Crystal	Case	Functional	Length of the new As-In bond in the product [Å]	Length of the new H-Sb bond in the product [Å]
clean InSb(110)	reaction AsH3(g) → AsH2* + H* (dissociative adsorption; AsH2 goes to the In atom and H to the Sb atom) at two bonded surface atoms (bare In and bare Sb), 1.80 nm² cell	r2SCAN+rVV10	2.63	1.75